[r²SCAN] C6H16I2N2Pd (space group C2/c): electron band mass = 1.17 mₑ
[r²SCAN] silver thiogallate (space group R-3m), [11-20]–[1-100] shear strain: +0.75% (remark: doubtful): electron band mass = 0.33 mₑ
[r²SCAN] Ca2CdTe3 (space group Immm): electron band mass = 0.73 mₑ
[TM] KHTeO3 (space group P-1): electron band mass = 1.13 mₑ
[PBEsol] SnHg3S4 (space group P-43m), (001) in-plane biaxial strain of +2%, no out-of-plane cell relaxation (remark: doubtful: the gap is so narrow that the bands may be inverted): electron band mass = 0.30 mₑ
[r2SCAN+D3(BJ)] selenium trioxide (space group P-421c), P = 6 GPa: electron band mass = 0.53 mₑ
[HSE06] CaSb4 (space group P21/c): electron band mass = 0.41 mₑ
[WC] Li4HF3 (space group Pm-3m), +1.5% [111] uniaxial strain, lateral dimensions fixed: electron band mass = 1.20 mₑ
[MS2] Al3AsS3 (space group Cm) (remark: doubtful): electron band mass = 0.41 mₑ
[PBEsol] Sr2CuGaO3S (space group P4/nmm), [001]–[110] shear strain: +3.6%: electron band mass = 0.26 mₑ
[AM05] Cs3K2AgSb2 (space group R-3m), (10-10) in-plane biaxial strain of -3.6%, no out-of-plane cell relaxation: electron band mass = 0.18 mₑ
[AM05] Mg3ZnIn2P2N8 (space group P1): electron band mass = 0.29 mₑ
[M06-SX] TaCl3Br (space group C2/m): electron band mass = 2.10 mₑ
[HSE06] CdSiP2 (space group I-42d), -2.4% uniaxial strain along [110]: electron band mass = 0.32 mₑ
[WC] CaSnZn2O4 (space group Pmm2): electron band mass = 0.57 mₑ
[rVV10] C6H14N2 (space group P21/c), +0.75% (001) biaxial strain: electron band mass = 1.24 mₑ
[rSCAN] TiSi2O6 (space group C2), +3.6% [010] uniaxial strain, lateral dimensions fixed (remark: doubtful): electron band mass = 5.29 mₑ
[mBEEF] LiHg2InSe2S2 (space group P-4), +2% biaxial strain in the (001) plane: electron band mass = 0.15 mₑ
[LDA] cubic potassium manganese chloride, P = 2 GPa (remark: doubtful): electron band mass = 2.68 mₑ
[r2SCAN+rVV10] ordered Mo0.25W0.75Te2 (space group Imm2), -2% (010) biaxial strain (remark: doubtful): electron band mass = 0.42 mₑ
[r2SCAN+rVV10] C4H9N (space group P21/c), [100]–[010] shear strain: +4.5% (remark: doubtful: the cell may not be fully relaxed): electron band mass = 1.25 mₑ
[HISS] C8H7NSe2 (space group P21): electron band mass = 5.84 mₑ
[PBEsol] Na2MnSiSe4 (space group P-4) (remark: doubtful: it relaxed to a cell whose proportions differ from the given one's by over 8%): electron band mass = 1.66 mₑ
[PBEsol] CoGeF4 (space group C2/c) (remark: doubtful): electron band mass = 7.69 mₑ